First-principles data

We ran rev-vdW-DF2 on the band of the C-C stretch of CH3 bonded to C (mixed with the rock of CH3 bonded to C; the higher in wavenumber of 2 such; one mode per cell) at the reacting site before the step O-Hf(NEtMe)(OH)2* + H2O → O-Hf(OH)3* + HNEtMe (earlier: Hf(NEtMe)4 binds at O-H and loses NEtMe as HNEtMe, then H2O replaces the grafted group's NEtMe with OH, releasing HNEtMe (twice)) on SiO₂(101) (α-cristobalite, 4.9 single silanols/nm²) (in-plane cell area of 1.6 nm²) (remark: not checked against measurements) and found that its IR intensity per cell with the field normal to the surface is 0.0 km/mol.